First-principles data

RPBE on r2SCAN geometries run on molybdenum phosphide (P-6m2), Hf solute, rich limits from the elemental reference phases or the onset of spontaneous vacancy formation, neglecting secondary compound phases (remark: the same calculation in r2SCAN missed its lab check; this route is in doubt) finished: equilibrium activation energy for diffusion by the Mo vacancy mechanism, relative to its most stable site (Mo-rich limit) = 5.88 eV, activation energy for Mo-vacancy-mediated diffusion at equilibrium under P-rich conditions, referenced to the most stable site = 4.63 eV
RPBE on r2SCAN geometries run on molybdenum monocarbide (P-6m2), Zr solute, rich limits from the elemental reference phases or the onset of spontaneous vacancy formation, neglecting secondary compound phases (remark: the same calculation in r2SCAN missed its lab check) finished: equilibrium activation energy for diffusion by the Mo vacancy mechanism, relative to its most stable site (Mo-rich limit) = 8.05 eV, activation energy for Mo-vacancy-mediated diffusion at equilibrium under C-rich conditions, referenced to the most stable site = 7.68 eV